First-principles data

formula  symmetry  method  shear modulus μ [GPa]  Young's modulus E [GPa]
Ca3Ni2O7  Cmc21  r2SCAN+U  62  160
ScHf3N4  Pm-3m  r2SCAN meta-GGA  184  449
Cu7Cr8VO32  P-1  r2SCAN+U  37  97
Pa15SnN16  Im-3m  DFT (PBEsol)  81  216
LaCO  C2/m  r2SCAN meta-GGA  27  74
La3In2  Immm  r2SCAN meta-GGA  21  55
Mg3In  R-3m  r2SCAN+rVV10  21  55
WRu3  P63/mmc  r2SCAN meta-GGA  173  442
Ti2SiC MAX phase  -  r2SCAN meta-GGA  128  309
Ca3CuAg  P2_1/m  r2SCAN+rVV10  14  36
Sr7Mg16CdP16  P-3m1  DFT (PBEsol)  38  94
BaPd2Ga  Pmmn  r2SCAN meta-GGA  19  51
Mo3Fe3C  Fd-3m  r2SCAN meta-GGA  114  294
AgHg2InS4  I-42m  r2SCAN+rVV10  13  36
ReFe15P64  C2  r2SCAN meta-GGA  127  295